| formula | symmetry | case | functional | result |
|---|---|---|---|---|
| Mo6Nb2Ti (001) | P-1, no. 2 | 15.1 Å thick | hybrid DFT (HSE06) | computed bandgap energy 0.00 eV |
| GaAl2As2Sb | Imm2 | - | DFT (PBEsol) | bulk modulus B0 65 GPa |